DFT results

- CoPt2Ni (R-3m), (11-20) surface, 4.0 Å thin film: HSE06 (remark: doubtful: it includes the strain energy of another functional's geometry) surface energy 2.0 J/m2
- BaIr2In5 (Immm), (100) surface, 10.9 Å thin film: r2SCAN+rVV10+SOC work function 3.9 eV
- IrRuRh4Ni2Al8 (Imm2): optB86b-vdW calculated band gap 0.0 eV
- Ti3CuAl2 (P2/m), (001) surface, 6.8 Å film: rev-vdW-DF2 (remark: doubtful: it includes the strain energy of another functional's geometry) surface energy 1.9 J/m2